Computed values

* F<sub>2</sub>MgO<sub>2</sub>Ra<sub>2</sub> (space group #139): DFT-HSE06 computed band gap 4.2 eV
* lithium protactinium oxide LiPa<sub>3</sub>O<sub>8</sub> (space group #139): B3LYP computed band gap 4.5 eV
* K<sub>2</sub>O<sub>9</sub>Si<sub>4</sub> (space group #160): DFT-HSE06 computed band gap 5.7 eV
* lithium tungsten oxide LiWO<sub>2</sub> (space group #2): HSE06 with spin-orbit coupling computed band gap 1.4 eV